Computed values

Pd₅GeSb (P4/mmm, no. 123) (gap: HSE06) was studied in Meep, on r²SCAN, where its best focus (BF) difference between two pitches on the photomask equals 6.7 nm and its contrast for dense lines and spaces on the mask equals 96.6 %.
Sc₂SbTe (P6₃/mmc, no. 194) (gap: HSE06) was studied in Meep, on r²SCAN+rVV10, where its best focus (BF) difference between two pitches on the photomask equals 6.5 nm and its contrast for dense lines and spaces on the mask equals 95.0 %.
LaAuCd (P-62m) (gap: HSE06) was studied in Meep, on r²SCAN, where its best focus (BF) difference between two pitches on the photomask equals 10.0 nm and its contrast for dense lines and spaces on the mask equals 95.0 %.
Within Meep, on PBEsol, Ca3Rh2Bi3 (Cmcm) (gap: HSE06) is found to have a best focus (BF) difference between two pitches on the photomask of 9.5 nm and a contrast for dense lines and spaces on the mask of 93.2 %.
Bi₆NbO₁₂ (R3̄, no. 148) (gap: HSE06) was studied in Meep, on r²SCAN, where its best focus (BF) difference between two pitches on the photomask equals 7.1 nm and its contrast for dense lines and spaces on the mask equals 99.6 %.
Fe6Si2B (P-62m) (gap: HSE06) was studied in Meep, on r²SCAN, where its best focus (BF) difference between two pitches on the photomask equals 5.2 nm and its contrast for dense lines and spaces on the mask equals 96.3 %.
Pd₃AgBi (P2₁/m, no. 11) (gap: HSE06) was studied in Meep, on PBEsol, where its best focus (BF) difference between two pitches on the photomask equals 7.9 nm and its contrast for dense lines and spaces on the mask equals 95.7 %.
Mg₂FeAlPO₃ (P4/nmm, no. 129) (gap: HSE06) was studied in an index that was given by hand (remark: with an index that was given by hand), where its best focus (BF) difference between two pitches on the photomask equals 15.0 nm, its thickness giving an optical density (OD) of 3 at a wavelength of 193 nm equals 96 nm, its contrast for dense lines and spaces on the mask equals 99.8 % and its real part of the film's complex refractive index at 193 nm equals 2.65.
Within Meep, on r²SCAN, YPt4 (Imma) (gap: HSE06) is found to have a best focus (BF) difference between two pitches on the photomask of 8.0 nm and a contrast for dense lines and spaces on the mask of 94.1 %.
Within Meep, on r²SCAN, CrV₂S₄ (C2/m, no. 12) (gap: HSE06) is found to have a best focus (BF) difference between two pitches on the photomask of 6.5 nm and a contrast for dense lines and spaces on the mask of 96.3 %.
Rb₂OsO₅ (I4mm, no. 107) (gap: HSE06) was studied in an index that was given by hand (remark: with an index that was given by hand), where its best focus (BF) difference between two pitches on the photomask equals 15.9 nm, its thickness giving an optical density (OD) of 3 at a wavelength of 193 nm equals 210 nm, its contrast for dense lines and spaces on the mask equals 99.9 %, its real part of the film's complex refractive index at 193 nm equals 1.96 and its extinction coefficient k of the film at 193 nm equals 0.50.
double perovskite Sr₂CuIrO₆ (gap: own) was studied in Meep, on r²SCAN with the gap of VASP's r²SCAN, where its best focus (BF) difference between two pitches on the photomask equals 10.9 nm and its contrast for dense lines and spaces on the mask equals 99.7 %.
Sc₂Cu₅Al₅ (Pmmm, no. 47) (gap: HSE06) was studied in Meep, on r²SCAN, where its best focus (BF) difference between two pitches on the photomask equals 14.3 nm and its contrast for dense lines and spaces on the mask equals 92.6 %.
copper(II) metavanadate (P1̄, no. 2) (gap: HSE06) was studied in Meep, on r²SCAN+U with the gap of HSE06, where its best focus (BF) difference between two pitches on the photomask equals 11.4 nm and its contrast for dense lines and spaces on the mask equals 100 %.
Sc₄Ag₃Zn (P4/mmm, no. 123) (gap: HSE06) was studied in Meep, on r²SCAN, where its best focus (BF) difference between two pitches on the photomask equals 6.9 nm and its contrast for dense lines and spaces on the mask equals 94.5 %.
Within an index that was given by hand, Y₆N₅ (C2/m, no. 12) (gap: HSE06) (remark: with an index that was given by hand) is found to have a best focus (BF) difference between two pitches on the photomask of 6.5 nm, a thickness giving an optical density (OD) of 3 at a wavelength of 193 nm of 96 nm, a contrast for dense lines and spaces on the mask of 99.0 %, a real part of the film's complex refractive index at 193 nm of 1.55 and an extinction coefficient k of the film at 193 nm of 1.13.
AlV₃O₉ (C2/c, no. 15) (gap: HSE06) was studied in Meep, on r²SCAN+rVV10 with the gap of HSE06, where its best focus (BF) difference between two pitches on the photomask equals 6.7 nm and its contrast for dense lines and spaces on the mask equals 99.7 %.
Within Meep, on r²SCAN, YCoSb2 (P4/nmm) (gap: HSE06) is found to have a best focus (BF) difference between two pitches on the photomask of 8.4 nm and a contrast for dense lines and spaces on the mask of 93.6 %.
TaNb₂Au (Cmmm, no. 65) (gap: HSE06) was studied in Meep, on r²SCAN, where its best focus (BF) difference between two pitches on the photomask equals 10.5 nm and its contrast for dense lines and spaces on the mask equals 91.4 %.
Hf4NiAs (I422) (gap: HSE06) was studied in an index that was given by hand (remark: with an index that was given by hand), where its best focus (BF) difference between two pitches on the photomask equals 11.4 nm, its thickness giving an optical density (OD) of 3 at a wavelength of 193 nm equals 62 nm, its contrast for dense lines and spaces on the mask equals 94.0 %, its real part of the film's complex refractive index at 193 nm equals 1.19 and its extinction coefficient k of the film at 193 nm equals 1.81.
TaRu₂ (Pnma, no. 62) (gap: HSE06) was studied in Meep, on r²SCAN+rVV10, where its best focus (BF) difference between two pitches on the photomask equals 11.1 nm and its contrast for dense lines and spaces on the mask equals 90.9 %.
PrZrIr (P4/nmm) (gap: HSE06) was studied in an index that was given by hand (remark: with an index that was given by hand), where its best focus (BF) difference between two pitches on the photomask equals 14.2 nm, its thickness giving an optical density (OD) of 3 at a wavelength of 193 nm equals 69 nm, its contrast for dense lines and spaces on the mask equals 93.8 %, its real part of the film's complex refractive index at 193 nm equals 0.95 and its extinction coefficient k of the film at 193 nm equals 1.65.
HfZrCO (R3m, no. 160) (gap: HSE06) was studied in an index that was given by hand (remark: with an index that was given by hand), where its best focus (BF) difference between two pitches on the photomask equals 5.9 nm, its thickness giving an optical density (OD) of 3 at a wavelength of 193 nm equals 77 nm, its contrast for dense lines and spaces on the mask equals 99.0 %, its real part of the film's complex refractive index at 193 nm equals 1.90 and its extinction coefficient k of the film at 193 nm equals 1.38.
Hf₃CuSi₃ (C2/m, no. 12) (gap: HSE06) was studied in Meep, on r²SCAN, where its best focus (BF) difference between two pitches on the photomask equals 6.2 nm and its contrast for dense lines and spaces on the mask equals 94.8 %.